First-principles data

| compound | symmetry | functional | result |
|---|---|---|---|
| PtP₂O₇ | #14 | r2SCAN | electron density of states mass 2.0 m_e; effective density of conduction states at 300 K 7.1e+19 per cm³; distance to the next conduction band 0.10 eV; hole mass 2.2 m_e; hole density of states mass 2.2 m_e; effective density of valence states at 300 K 8.3e+19 per cm³ |
| Rb₂Ag₂NpS₄ | #12 | r2SCAN+rVV10 | electron density of states mass 8.6 m_e; effective density of conduction states at 300 K 6.3e+20 per cm³; distance to the next conduction band of its spin 0.01 eV; hole mass 1.4 m_e; hole density of states mass 2.7 m_e; effective density of valence states at 300 K 1.1e+20 per cm³ |